Q: What does r2SCAN meta-GGA give for (111) cleavage through a layer of substitutional Mn on Al sites in cubic aluminum in Fm-3m, cubic (1 Mn per 4 primitive in-plane unit cells (planar density 3.63 × 10¹⁴ cm⁻²), electrically neutral cell, fracture plane between layers initially 2.30 Å apart) (remark: this method missed its lab check)?
A: The change in the relaxed work of separation per Mn atom (its segregation energy from the crystal to the new surface, negative if it embrittles) is 0.14 eV and the relative change in the relaxed work of separation (from the pure crystal's) is 4.3 %.